First-principles data

Compound, System, Theory, Remark, Elastic constant C44 [GPa], Elastic constant C55 [GPa], Elastic constant C66 [GPa]
"Al,H-codoped polar orthorhombic ZrO₂ (Pca2₁) with Al on 6.25% of cation sites and H on 3.12% of anion sites", "stress-free, one Zr₃₀Al₂O₆₂H₂ SQS, monodomain, 1 = long axis, 3 = polarization direction with fluorite as the nonpolar reference", hybrid DFT (HSE06), not checked against measurements, 87, 66, 107
polar Pca2₁ ZrO₂ with cation-site fractions of 12.5% La and 6.25% Mo, "stress-free, one Zr₂₆La₄Mo₂O₆₄ SQS, monodomain, 1 = long axis, 3 = polarization direction with fluorite as the nonpolar reference", r2SCAN+rVV10, not checked against measurements, 68, 56, 89